Calculated properties

* (0001)-oriented BaMo$_3$Te$_3$ surface (P6$_3$/m, hexagonal), 9.1 Å slab: DFT-PBEsol surface energy γ 0.82 J/m2
* Mg3Zn3Ga2 (Cmcm), (010) surface, 10.2 Å film: N12 (remark: doubtful: it includes the strain energy of another functional's geometry) surface energy γ 0.84 J/m2
* (010)-oriented AsAuTe surface (Cm, monoclinic), 8.0 Å slab: mBEEF (remark: doubtful: it includes the strain energy of another functional's geometry) surface energy γ 0.65 J/m2
* (010)-oriented Ge$_2$IrPt surface (P2$_1$/m, monoclinic), 7.4 Å slab: DFT (r2SCAN) surface energy γ 1.62 J/m2
* Pd7In (I4/mmm), (100) surface, 5.9 Å film: SG4 (remark: doubtful: it includes the strain energy of another functional's geometry) surface energy γ 1.84 J/m2
* InAl3Sb4 (Cm), (010) surface, 4.4 Å film: PET-OMat-S (machine-learned potential) surface energy γ 0.41 J/m2
* (100)-oriented AsFSrZn surface (P4/nmm, tetragonal), 8.1 Å slab: DFT-PBEsol surface energy γ 0.73 J/m2
* Zr3AuC (Cmcm), (110) surface, 12.9 Å film: MACE-MPA-0 (machine-learned potential) surface energy γ 1.92 J/m2
* (100)-oriented NiP$_2$Zr surface (P4/nmm, tetragonal), 7.2 Å slab: DFT (r2SCAN) surface energy γ 1.67 J/m2
* (100)-oriented Mo$_5$Ta$_3$ surface (I4mm, tetragonal), 11.2 Å slab: DFT-PBEsol surface energy γ 3.06 J/m2
* (10-11)-oriented Ga$_3$Pt$_3$Sc surface (R-3, rhombohedral), 11.0 Å slab: optPBE-vdW (remark: doubtful: it includes the strain energy of another functional's geometry) surface energy γ 1.27 J/m2
* (10-10)-oriented BiKPb surface (P6$_3$mc, hexagonal), 12.1 Å slab: DFT-PBEsol surface energy γ 0.52 J/m2